{"formula": "AgLa₃O₆", "sg": "P2/m, No. 10", "case": "fixed La₃CuO₆ cell", "xc": "SevenNet-0+D3(BJ) (machine-learned potential)", "G_Hill [GPa]": 45.32, "Hill Young's modulus EH [GPa]": 120.3, "Hill-averaged Poisson ratio": 0.328, "longitudinal sound velocity vl (polycrystalline) [km s⁻¹]": 5.021, "polycrystalline transverse sound velocity [km s⁻¹]": 2.541, "Debye temperature ΘD from the average sound velocity [K]": 346.3}
{"formula": "C₃In₂Ta₅", "sg": "R3̄m, No. 166", "xc": "PET-OMAD-S (machine-learned potential)", "G_Hill [GPa]": 95.16, "Hill Young's modulus EH [GPa]": 243.6, "elastic tensor component C11 [GPa]": 297.1, "elastic tensor component C12 [GPa]": 96.49, "elastic tensor component C13 [GPa]": 147.2, "elastic tensor component C33 [GPa]": 291.6}
{"formula": "IrNi₂Ta", "sg": "P4/mmm, No. 123", "xc": "SevenNet-l3i5 (machine-learned potential)", "G_Hill [GPa]": 66.67, "Hill Young's modulus EH [GPa]": 184.0, "elastic tensor component C11 [GPa]": 354.7, "elastic tensor component C12 [GPa]": 250.9, "elastic tensor component C13 [GPa]": 204.3, "elastic tensor component C33 [GPa]": 295.0}
{"formula": "Ag₂CoCu₂", "sg": "I4/mmm, No. 139", "xc": "PET-OMat-S (machine-learned potential)", "G_Hill [GPa]": 36.95, "Hill Young's modulus EH [GPa]": 100.6, "elastic tensor component C11 [GPa]": 180.4, "elastic tensor component C12 [GPa]": 77.88, "elastic tensor component C13 [GPa]": 110.7, "elastic tensor component C33 [GPa]": 131.5}